Co5Pd4Ni (P3m1) | PET-OMat-S (machine-learned potential) | E_form: 0.08 eV per atom
TaCoRh6 (#123) | DFT-HSE06 (remark: doubtful: it includes the strain energy of another functional's geometry) | E_form: -0.44 eV per atom
SiGe (P4322) | RPA@r2SCAN | E_form: 0.00 eV per atom
ZnHfF6 (#163) | OFR2 | E_form: -3.23 eV per atom
Sr2PtHg (#160) | r2SCAN+SOC (remark: doubtful: it includes the strain energy of another functional's geometry) | E_form: -0.60 eV per atom
RbGaAsH (#186) | r2SCAN+D3(BJ) (remark: doubtful: it includes the strain energy of another functional's geometry) | E_form: -0.48 eV per atom
La2Cu6Ga (P-3m1) | DFT-r2SCAN | E_form: -0.18 eV per atom
BaAg2Ge3 (#191) | DFT-PBEsol | E_form: -0.22 eV per atom
In3Ga5N5As3 (#25) | DFT-r2SCAN | E_form: -0.18 eV per atom
C24Cl16N2 (#14) | DFT (LDA) (remark: doubtful: it includes the strain energy of another functional's geometry) | E_form: -0.03 eV per atom
GdAu4In6 (Fddd) | PBE+U | E_form: -0.30 eV per atom
GeAs2Te4 (#160), 30% unlike-species pairs, R3m ordering | rev-vdW-DF2 | E_form: -0.04 eV per atom
AlGaSe2Te (#160) | DFT (LDA) (remark: doubtful: it includes the strain energy of another functional's geometry) | E_form: -0.55 eV per atom
TaNiSi3 (#10) | DFT-HSE06 | E_form: -0.21 eV per atom
TaPt4Se10 (#12) | rev-vdW-DF2 | E_form: -0.40 eV per atom
3R-MoSSe | optB88-vdW | E_form: -0.85 eV per atom
LiVTe2 (P-3m1) | DFT-r2SCAN | E_form: -0.48 eV per atom
NbRuCoAl (#47) | DFT-r2SCAN | E_form: -0.46 eV per atom
Rh5Cu4 (#139) | DFT-PBEsol | E_form: 0.12 eV per atom
Pd2CuGe (Fm-3m) | DFT-HSE06 (remark: doubtful: it includes the strain energy of another functional's geometry) | E_form: -0.47 eV per atom
Ca2ZnSn (#225) | DFT-HSE06 | E_form: -0.51 eV per atom
Cd2Ge2Sb3P (#5) | DFT-r2SCAN (remark: doubtful: it includes the strain energy of another functional's geometry) | E_form: -0.03 eV per atom
Mg2Zn3Se4Te (#44) | DFT-r2SCAN | E_form: -1.00 eV per atom
In2BiSe (#166) | DFT-PBEsol | E_form: -0.17 eV per atom
Pb3Ge3S2Se4 (#164) | DFT-r2SCAN | E_form: -0.39 eV per atom
Cu2CdSnSeTe3 (#40) | DFT (LDA) (remark: doubtful: it includes the strain energy of another functional's geometry) | E_form: -0.17 eV per atom
LaBi4ScO9 (Cm) | BEEF-vdW (remark: doubtful: it includes the strain energy of another functional's geometry) | E_form: -1.93 eV per atom
TiSnPtSe6 (#146) | rev-vdW-DF2 | E_form: -0.55 eV per atom
UTi2 (#227) | DFT-r2SCAN | E_form: 0.39 eV per atom
Hf3C2N (#164) | PBEsol+D3(BJ)-ATM | E_form: -1.41 eV per atom
CoCN2 (cobalt cyanamide) (#194) | DFT-PBEsol | E_form: 0.19 eV per atom
BaHfBi2O8 (#12) | MACE-MPA-0 (machine-learned potential) | E_form: -1.88 eV per atom